Simulation summary

When a neutral In self-interstitial in In8Ag4Sr (space group C2/m) (26 atoms per supercell, pure elements as reference) is calculated with SevenNet-l3i5 (machine-learned potential), the formation energy is 0.7 eV.

When a neutral Pt-on-Sn antisite in HfSnPtS6 (space group P3m1) (36-atom cell, from the pure elements) is calculated with r²SCAN+D3(BJ), the formation energy is 0.0 eV.

When the neutral Hf vacancy in C15 Cr2Hf (24-atom host supercell, Hf-rich regime) is calculated with revTPSS, the formation energy is 5.9 eV.

When the neutral Ru vacancy in RuCs2Cl2Br4 (space group I4/mmm) (36 atoms per supercell, pure elements as reference) is calculated with HSE06 (remark: doubtful: it includes the strain energy of another functional's geometry), the formation energy is 5.1 eV.

When a neutral F interstitial in In8PAs6Sb (space group Pmm2) (32-atom cell, from the pure elements) is calculated with PBEsol+D3(BJ) (remark: doubtful: it includes the strain energy of another functional's geometry), the formation energy is -2.5 eV.

We ran mBEEF on a neutral K vacancy in KInTe2 (space group I4/mcm) (32-atom cell, from the pure elements) (remark: doubtful: it includes the strain energy of another functional's geometry) and found that its formation energy is 3.0 eV.

We ran r²SCAN+rVV10 on a neutral Fe vacancy (next to 4 Fe, 7 Ni and 1 Pt) in Fe6PtNi5 (space group Cmmm) (36-atom cell, from the pure elements) (remark: doubtful: it includes the strain energy of another functional's geometry) and found that its formation energy is 2.0 eV.

When the neutral As vacancy in Hg3As2Cl2 (space group P-1) (35 atoms per supercell, pure elements as reference) is calculated with OFR2 (remark: doubtful: it includes the strain energy of another functional's geometry), the formation energy is 1.1 eV.